DD-RSH-CAM run on B1 lead sulfide, antimony on the lead site (Sb_Pb) (remark: a further charge may be stable; this method missed its lab check) finished: highest thermodynamically stable charge state = 1 e, lower end of the stable charge-state range = 0.00 e
r²SCAN on HSE06 geometries run on baddeleyite-type hafnium oxide, tin-yttrium pair (Sn_Hf–Y_Hf), charge +1, spin 1, about C1 symmetry, nucleus: Hf with 7 O at 2.01 to 2.34 Å, 3.8 Å from the atom with the most spin (remark: the isotropic part lacks core polarization) finished: isotropic component of the ¹⁷⁷Hf hyperfine tensor = -11.4 MHz, dipolar ¹⁷⁷Hf hyperfine coupling constant T (A∥ = a_iso + 2T) = 0.56 MHz